First-principles data

MgZnSi2P4 (I-4, no. 82); HSEsol; magnetization M 0.0 μ_B/atom
Ag2HgGeTe2S2 (C2, no. 5); r2SCAN; enthalpy of formation -0.2 eV/atom
Pr-Pt-Sn compound PrPtSn (P-62m, no. 189); r2SCAN; enthalpy of formation -1.1 eV/atom
magnesium cadmium oxide (MgCdO2) (R-3m, no. 166); Boltzmann equation in r2SCAN; wave-like tunneling fraction of the lattice thermal conductivity at 300 K from the Boltzmann transport equation with r2SCAN 3.80 %; highest-to-lowest directional ratio of lattice thermal conductivity κl at 300 K obtained by solving the BTE with r2SCAN force constants 1.12; lattice contribution to the thermal conductivity along the least conducting axis at 300 K, calculated by solving the BTE with the r²SCAN functional 8.11 W m⁻¹ K⁻¹; average phonon broadening relative to mode frequency at 300 K from the BTE with the r2SCAN functional 2.54 %; r2SCAN BTE lattice thermal conductivity at 300 K, averaged over x, y and z 8.74 W m⁻¹ K⁻¹
magnesium boride (MgB) (R-3m, no. 166); r2SCAN+rVV10, from the Fermi surface; mean plasma frequency 5.79 eV
InSiSe3 (P-31m); r2SCAN+rVV10; cell volume per atom 25 A^3/atom
platinum gallium germanide (PtGaGe) (Pnma, no. 62); r2SCAN; enthalpy of formation -0.3 eV/atom
silver cadmium gallium telluride (AgCd2GaTe4) (I-42m, no. 121), temperature: 300; Boltzmann equation in PBEsol; average lattice thermal conductivity at 300 K from the Boltzmann transport equation (PBEsol) 2.82 W m⁻¹ K⁻¹; smallest principal value of the PBEsol BTE lattice thermal conductivity tensor at 300 K 2.77 W m⁻¹ K⁻¹; ratio of highest to lowest directional lattice thermal conductivity at 300 K from the Boltzmann transport equation with PBEsol 1.03; PBEsol-BTE average phonon linewidth normalized by frequency at 300 K 2.68 %; κC/(κP + κC) at T = 300 K (PBEsol phonon BTE) 3.12 %
scandium niobium oxide (ScNb2O6) (P42/mnm, no. 136), element: O; r2SCAN; average O 1s screening shift 0.56 eV
cadmium zinc selenide (Cd2ZnSe3) (Imm2, no. 44); AMSET without the carriers' screening of phonons (r2SCAN's bands fitted to HSE06's, with spin-orbit coupling); fraction of electron scattering due to polar phonons in the pure crystal at 900 K 96 %; AMSET n-type PF_best/PF_worst at 900 K and the optimal doping for the best axis 1.0; (S²σ)_max along the best-performing axis (n-type, T = 900 K, AMSET) 4.9 μW/(cm K²); σ (AMSET, ne = 10¹⁹ cm⁻³, T = 900 K) 127 S/cm; μe (n = 10¹⁹ cm⁻³, 900 K, AMSET) 79 cm2/V·s
aluminum telluride (Al2Te3) (Cc, no. 9); HSE06; calculated energy band gap 2.1 eV [experiment: Al2Te3 (phase not stated): band gap = 2.4 eV]
CaMg2Bi2 (P-3m1); r2SCAN's bands fitted to HSE06's (with spin-orbit coupling); HSE06+SOC band gap of the bands used 0.46 eV
GaAlO3 (Pna21); r2SCAN+rVV10, for one domain at 0 K; abs(d33) 2.5 pC/N
Zr2Al3C4 (P63/mmc); r2SCAN; shear modulus of elasticity 163 GPa; elastic modulus 384 GPa [experiment: Zr2Al3C4 (P63mc): shear modulus = 152 GPa (ceramic), Young's modulus = 362 GPa (ceramic)]
scandium zirconium nitride (ScZr3N4) (Pm-3m, no. 221), compare: mixture; BEEF-vdW against the same mixture relaxed again; E(compound) − E(competing-phase mixture) in BEEF-vdW -1 meV atom⁻¹
In2Sn3Sb2 (Pnnm); r2SCAN+rVV10; cell volume per atom 28 A^3/atom